crystal & symmetry & method & compression modulus [GPa] \\
\hline
Na2VCl6 & R-3 & r2SCAN+rVV10 & 17 \\
monoclinic Ga$_{4}$Cu$_{3}$Se$_{8}$ & C2 & r2SCAN+rVV10 & 59 \\